{"compound": "rhombohedral LaAlO3", "system": "H interstitial neighboring a H interstitial, in the q = 0 charge state", "method": "r2SCAN meta-GGA", "remark": "such values missed their lab check, which had only other elements", "initial-state La 3d binding-energy shift from the perfect crystal (mean over 2 atoms 2.1 Å from the defect's centre) [eV]": -0.14, "initial-state Al 2p binding-energy shift from the perfect crystal (mean over 4 atoms 2.7 Å from the defect's centre) [eV]": 0.10}